Calculations on the gas-phase abstraction Mo(PhMe)2 + H → Mo(cyclo[C(CH2)CHCHCHCHCH])(PhMe) + H2 with transition-state theory with Eckart tunneling on r2SCAN-D4//ωB97X-D3(BJ) (remark: not checked against measurements) yield a log10 of the rate constant in cm³ molecule⁻¹ s⁻¹ (100 °C, high-pressure limit) of -10.7, a log10 of the rate constant in cm³ molecule⁻¹ s⁻¹ (200 °C, high-pressure limit) of -10.6, a log10 of the rate constant in cm³ molecule⁻¹ s⁻¹ (300 °C, high-pressure limit) of -10.5 and a log10 of the rate constant in cm³ molecule⁻¹ s⁻¹ (400 °C, high-pressure limit) of -10.5.
With transition-state theory with Eckart tunneling on PBE0-D3(BJ)//ωB97X-D3(BJ), we obtain for the gas-phase ligand exchange Si(CH₃)₃(N(CH₃)₂) + PH₃ → CH₃Si(CH₃)₂PH₂ + HN(CH₃)₂ (remark: the same calculation in ωB97M-V missed its lab check on rates) a log10 of the rate constant in cm³ molecule⁻¹ s⁻¹ (100 °C, high-pressure limit) of -32.8, a log10 of the rate constant in cm³ molecule⁻¹ s⁻¹ (200 °C, high-pressure limit) of -28.9, a log10 of the rate constant in cm³ molecule⁻¹ s⁻¹ (300 °C, high-pressure limit) of -26.2 and a log10 of the rate constant in cm³ molecule⁻¹ s⁻¹ (400 °C, high-pressure limit) of -24.4.
With transition-state theory with Eckart tunneling on PBE0-D3(BJ)//ωB97X-D3(BJ), we obtain for the gas-phase reaction Rh(C₂H₄)₂(acac) + CH₄ → RhH(C₂H₄)₂(acac)(CH₃) (acac: acetylacetonate) (remark: the same calculation in ωB97M-V missed its lab check on rates; may be far slower at low pressure) a log10 of the rate constant in cm³ molecule⁻¹ s⁻¹ (100 °C, high-pressure limit) of -34.9, a log10 of the rate constant in cm³ molecule⁻¹ s⁻¹ (200 °C, high-pressure limit) of -30.1, a log10 of the rate constant in cm³ molecule⁻¹ s⁻¹ (300 °C, high-pressure limit) of -27.0 and a log10 of the rate constant in cm³ molecule⁻¹ s⁻¹ (400 °C, high-pressure limit) of -24.8.
Calculations on the exchange reaction TiBr₄(g) + Ga(CH₃)₃(g) → Ti(CH₃)Br₃(g) + Ga(CH₃)₂Br(g) with transition-state theory with Eckart tunneling on r2SCAN-D4//ωB97X-D3(BJ) (remark: not checked against measurements) yield a log10 of the rate constant in cm³ molecule⁻¹ s⁻¹ (100 °C, high-pressure limit) of -18.3, a log10 of the rate constant in cm³ molecule⁻¹ s⁻¹ (200 °C, high-pressure limit) of -17.6, a log10 of the rate constant in cm³ molecule⁻¹ s⁻¹ (300 °C, high-pressure limit) of -17.1 and a log10 of the rate constant in cm³ molecule⁻¹ s⁻¹ (400 °C, high-pressure limit) of -16.7.
With transition-state theory with Eckart tunneling on PW6B95-D3(BJ)//ωB97X-D3(BJ), we obtain for the gas-phase insertion Si(CH3)4 + SiCl2 → CH3Si(CH3)2SiCl2CH3 (remark: the same calculation in ωB97M-V missed its lab check on rates; may be far slower at low pressure) a log10 of the rate constant in cm³ molecule⁻¹ s⁻¹ (100 °C, high-pressure limit) of -29.0, a log10 of the rate constant in cm³ molecule⁻¹ s⁻¹ (200 °C, high-pressure limit) of -26.0, a log10 of the rate constant in cm³ molecule⁻¹ s⁻¹ (300 °C, high-pressure limit) of -24.1 and a log10 of the rate constant in cm³ molecule⁻¹ s⁻¹ (400 °C, high-pressure limit) of -22.7.
With transition-state theory with Eckart tunneling on PW6B95-D3(BJ)//ωB97X-D3(BJ), we obtain for the gas-phase protolysis Ni(CH2CHCH2)Cp + CH3CH2OH → Ni(CH2CHCH2)(CH3CH2O) + CpH (remark: the same calculation in ωB97M-V missed its lab check on rates) a log10 of the rate constant in cm³ molecule⁻¹ s⁻¹ (100 °C, high-pressure limit) of -27.8, a log10 of the rate constant in cm³ molecule⁻¹ s⁻¹ (200 °C, high-pressure limit) of -24.9, a log10 of the rate constant in cm³ molecule⁻¹ s⁻¹ (300 °C, high-pressure limit) of -23.1 and a log10 of the rate constant in cm³ molecule⁻¹ s⁻¹ (400 °C, high-pressure limit) of -21.8.
With transition-state theory with Eckart tunneling on r2SCAN-D4//ωB97X-D3(BJ), we obtain for the gas-phase reaction AlH(CH₃)₂ + CH₃CH₂OH → Al(CH₃CH₂O)(CH₃)₂ + H₂ (remark: the same calculation in ωB97M-V missed its lab check on rates; overstated, as the saddle lies below the reactants) a log10 of the rate constant in cm³ molecule⁻¹ s⁻¹ (100 °C, high-pressure limit) of -9.4, a log10 of the rate constant in cm³ molecule⁻¹ s⁻¹ (200 °C, high-pressure limit) of -9.5, a log10 of the rate constant in cm³ molecule⁻¹ s⁻¹ (300 °C, high-pressure limit) of -10.1 and a log10 of the rate constant in cm³ molecule⁻¹ s⁻¹ (400 °C, high-pressure limit) of -10.7.
With transition-state theory with Eckart tunneling on r2SCAN-D4//ωB97X-D3(BJ), we obtain for the gas-phase abstraction SiH(N(CH3)2)3 + CH3 → Si(N(CH3)2)3 + CH4 a log10 of the rate constant in cm³ molecule⁻¹ s⁻¹ (100 °C, high-pressure limit) of -15.5, a log10 of the rate constant in cm³ molecule⁻¹ s⁻¹ (200 °C, high-pressure limit) of -14.9, a log10 of the rate constant in cm³ molecule⁻¹ s⁻¹ (300 °C, high-pressure limit) of -14.5 and a log10 of the rate constant in cm³ molecule⁻¹ s⁻¹ (400 °C, high-pressure limit) of -14.1.
With transition-state theory with Eckart tunneling on PBE0-D3(BJ)//ωB97X-D3(BJ), we obtain for the gas-phase reaction of Ru(CH₂CHCH₂)₂(cod) and BH₃ yielding RuH(CH₂CHCH₂)(cod) and BH₂CH₂CHCH₂ (cod: 1,5-cyclooctadiene) (remark: not checked against measurements; one step's saddle wasn't found in DFT) a log10 of the rate constant in cm³ molecule⁻¹ s⁻¹ (100 °C, high-pressure limit) of -18.6, a log10 of the rate constant in cm³ molecule⁻¹ s⁻¹ (200 °C, high-pressure limit) of -17.5, a log10 of the rate constant in cm³ molecule⁻¹ s⁻¹ (300 °C, high-pressure limit) of -16.8 and a log10 of the rate constant in cm³ molecule⁻¹ s⁻¹ (400 °C, high-pressure limit) of -16.2.
With transition-state theory with Eckart tunneling on r2SCAN-D4//ωB97X-D3(BJ), we obtain for the gas-phase reaction WO(NH₂)₃F + NH₃ → WO(NH₂)₄ + HF (remark: the same calculation in ωB97M-V missed its lab check on rates) a log10 of the rate constant in cm³ molecule⁻¹ s⁻¹ (100 °C, high-pressure limit) of -26.1, a log10 of the rate constant in cm³ molecule⁻¹ s⁻¹ (200 °C, high-pressure limit) of -22.5, a log10 of the rate constant in cm³ molecule⁻¹ s⁻¹ (300 °C, high-pressure limit) of -20.3 and a log10 of the rate constant in cm³ molecule⁻¹ s⁻¹ (400 °C, high-pressure limit) of -19.0.
With transition-state theory with Eckart tunneling on r2SCAN-D4//ωB97X-D3(BJ), we obtain for the gas-phase protolysis Ti(N(CH3)2)2Cl2 + HI → Ti(N(CH3)2)2ClI + HCl (remark: the same calculation in ωB97M-V missed its lab check on rates) a log10 of the rate constant in cm³ molecule⁻¹ s⁻¹ (100 °C, high-pressure limit) of -18.4, a log10 of the rate constant in cm³ molecule⁻¹ s⁻¹ (200 °C, high-pressure limit) of -17.4, a log10 of the rate constant in cm³ molecule⁻¹ s⁻¹ (300 °C, high-pressure limit) of -16.8 and a log10 of the rate constant in cm³ molecule⁻¹ s⁻¹ (400 °C, high-pressure limit) of -16.3.
Calculations on the gas-phase oxidative addition of CH₃OH to IrCl₃ to form IrH(CH₃O)Cl₃ with transition-state theory with Eckart tunneling on PBE0-D3(BJ)//ωB97X-D3(BJ) (remark: the same calculation in ωB97M-V missed its lab check on rates; may be far slower at low pressure; the pair may be trapped as a complex; strong spin-orbit coupling is left out) yield a log10 of the rate constant in cm³ molecule⁻¹ s⁻¹ (100 °C, high-pressure limit) of -20.1, a log10 of the rate constant in cm³ molecule⁻¹ s⁻¹ (200 °C, high-pressure limit) of -18.9, a log10 of the rate constant in cm³ molecule⁻¹ s⁻¹ (300 °C, high-pressure limit) of -18.1 and a log10 of the rate constant in cm³ molecule⁻¹ s⁻¹ (400 °C, high-pressure limit) of -17.5.